Crystal & Case & Theory & Remark & Result \\
\hline
compacted SiO2 glass & one HCl molecule, at one cell's bottleneck, in a ring of 9 Si and 9 O atoms, centred 1.99 Å from the nearest atom of the undisturbed glass, closest contact H to O 1.51 Å & r²SCAN+rVV10 & the glass is a bond-switching model; for the intact gas, which may also react with the glass; the top is approximate, as no saddle converged & length of the hop over the barrier 8.2 Å; largest net move of an atom of the glass in the hop over the barrier 0.7 Å; barrier of that single hop from its shallower side (at coarser settings) 0.81 eV; barrier of that single hop from its deeper side (at coarser settings) 2.18 eV \\
amorphous InGaZnO4 & H atom (neighbours Ga at 1.65 Å (which has 3 O), Zn at 1.72 Å (3 O); nearest O at 2.75 and 2.85 Å) at an O vacancy holding one H (charge 0; as H on metal; the missing O was bonded to 1 Ga and 2 Zn; nearest metals Ga at 1.7 Å, Zn at 2.1 Å, In at 2.6 Å, Zn at 3.0 Å and Zn at 3.4 Å) & HSE06 on r²SCAN geometries & a learned potential made the glass; this form is never the stable one in HSE06 & net s spin on the atom (in its PAW sphere) 0.007 electrons \\